Simulation summary

Task: estimate the r2SCAN+SOC result for electrons as charge carriers in InAuSe₂ (I-42m, tetragonal).
Answer: thermopower at 900 K for a doping level of 1e+18 cm⁻³ -594 uV/K, thermopower at 900 K for a doping level of 1e+19 cm⁻³ -399 uV/K, thermopower at 900 K for a doping level of 1e+20 cm⁻³ -225 uV/K and thermopower at 900 K for a doping level of 1e+21 cm⁻³ -93 uV/K

Q: What does r2SCAN+SOC give for electrons in CaInBr3 (Cmcm)?
A: The thermopower at 900 K for a doping level of 1e+18 cm⁻³ is -702 uV/K, the thermopower at 900 K for a doping level of 1e+19 cm⁻³ is -505 uV/K, the thermopower at 900 K for a doping level of 1e+20 cm⁻³ is -316 uV/K and the thermopower at 900 K for a doping level of 1e+21 cm⁻³ is -152 uV/K.

Task: estimate the r2SCAN+SOC result for electrons as charge carriers in Al₂ScF₉ (P-3m1, trigonal) (remark: The electrons are so heavy that they may hop rather than move in bands, which the calculation assumes).
Answer: thermopower at 900 K for a doping level of 1e+18 cm⁻³ -909 uV/K, thermopower at 900 K for a doping level of 1e+19 cm⁻³ -710 uV/K, thermopower at 900 K for a doping level of 1e+20 cm⁻³ -512 uV/K and thermopower at 900 K for a doping level of 1e+21 cm⁻³ -312 uV/K

Task: estimate the HSE06+SOC result for holes in AlAuS₂ (P6₃/mmc, hexagonal).
Answer: thermopower at 900 K for a doping level of 1e+18 cm⁻³ 796 uV/K, thermopower at 900 K for a doping level of 1e+19 cm⁻³ 598 uV/K, thermopower at 900 K for a doping level of 1e+20 cm⁻³ 401 uV/K and thermopower at 900 K for a doping level of 1e+21 cm⁻³ 218 uV/K

Q: What does HSE06+SOC give for electrons as charge carriers in ZrCuBiS₄ (Imma, orthorhombic)?
A: The thermopower at 900 K for a doping level of 1e+18 cm⁻³ is -483 uV/K, the thermopower at 900 K for a doping level of 1e+19 cm⁻³ is -390 uV/K, the thermopower at 900 K for a doping level of 1e+20 cm⁻³ is -211 uV/K and the thermopower at 900 K for a doping level of 1e+21 cm⁻³ is -68 uV/K.

Q: What does HSE06+SOC give for electrons in MgAl2O4 spinel (Fd-3m)?
A: The thermopower at 900 K for a doping level of 1e+18 cm⁻³ is -515 uV/K, the thermopower at 900 K for a doping level of 1e+19 cm⁻³ is -319 uV/K and the thermopower at 900 K for a doping level of 1e+20 cm⁻³ is -140 uV/K.

Task: estimate the HSE06+SOC result for electrons as charge carriers in HgAg₂GeTe₄ (I-4, tetragonal).
Answer: thermopower at 900 K for a doping level of 1e+18 cm⁻³ -171 uV/K, thermopower at 900 K for a doping level of 1e+19 cm⁻³ -193 uV/K and thermopower at 900 K for a doping level of 1e+20 cm⁻³ -142 uV/K

Task: estimate the HSE06+SOC result for electrons as charge carriers in ThCuKS₃ (Cmcm, orthorhombic).
Answer: thermopower at 900 K for a doping level of 1e+18 cm⁻³ -635 uV/K, thermopower at 900 K for a doping level of 1e+19 cm⁻³ -438 uV/K, thermopower at 900 K for a doping level of 1e+20 cm⁻³ -245 uV/K and thermopower at 900 K for a doping level of 1e+21 cm⁻³ -94 uV/K

Task: estimate the r2SCAN+SOC result for holes in NiPt₂Ge (Fmmm, orthorhombic) (remark: The undoped crystal's own electrons and holes change the coefficient by 10 μV/K or more up to 10²¹ per cm³ at 300 K, up to 10²¹ at 600 K and up to 10²¹ at 900 K, and the second set's often at heavier doping and lower temperature too. Those values, of which some even have their sign reversed, hang on the overlap, and on giving electrons and holes the same relaxation time. HSE06 gives these bands no gap).
Answer: thermopower at 900 K for a doping level of 1e+18 cm⁻³ -9 uV/K, thermopower at 900 K for a doping level of 1e+19 cm⁻³ -9 uV/K, thermopower at 900 K for a doping level of 1e+20 cm⁻³ -6 uV/K and thermopower at 900 K for a doping level of 1e+21 cm⁻³ 20 uV/K

Q: What does r2SCAN+SOC give for holes in NiPd3S4 (P42/m) (remark: The undoped crystal's own electrons and holes change the coefficient by 10 μV/K or more up to 10¹⁸ per cm³ at 300 K, up to 10²⁰ at 600 K and up to 10²¹ at 900 K, and the second set's often at heavier doping and lower temperature too. Those values, of which some even have their sign reversed, hang on the gap, and on giving electrons and holes the same relaxation time. r2SCAN usually makes a gap too narrow. HSE06 gives these bands a gap of 1.06 eV)?
A: The thermopower at 900 K for a doping level of 1e+18 cm⁻³ is -195 uV/K, the thermopower at 900 K for a doping level of 1e+19 cm⁻³ is -192 uV/K, the thermopower at 900 K for a doping level of 1e+20 cm⁻³ is -125 uV/K and the thermopower at 900 K for a doping level of 1e+21 cm⁻³ is 193 uV/K.

Q: What does r2SCAN+SOC give for holes in SrB₂O₄ (P2₁/c, monoclinic) (remark: The holes are so heavy that they may hop rather than move in bands, which the calculation assumes)?
A: The thermopower at 900 K for a doping level of 1e+18 cm⁻³ is 866 uV/K, the thermopower at 900 K for a doping level of 1e+19 cm⁻³ is 668 uV/K, the thermopower at 900 K for a doping level of 1e+20 cm⁻³ is 470 uV/K and the thermopower at 900 K for a doping level of 1e+21 cm⁻³ is 271 uV/K.

Q: What does r2SCAN+SOC give for holes in β-ZrI₂ (remark: The undoped crystal's own electrons and holes change the coefficient by 10 μV/K or more up to 10¹⁸ per cm³ at 300 K, up to 10²⁰ at 600 K and up to 10²⁰ at 900 K, and the second set's often at heavier doping and lower temperature too. Those values, of which some even have their sign reversed, hang on the gap, and on giving electrons and holes the same relaxation time. r2SCAN usually makes a gap too narrow. HSE06 gives these bands a gap of 0.65 eV)?
A: The thermopower at 900 K for a doping level of 1e+18 cm⁻³ is -33 uV/K, the thermopower at 900 K for a doping level of 1e+19 cm⁻³ is -16 uV/K, the thermopower at 900 K for a doping level of 1e+20 cm⁻³ is 114 uV/K and the thermopower at 900 K for a doping level of 1e+21 cm⁻³ is 129 uV/K.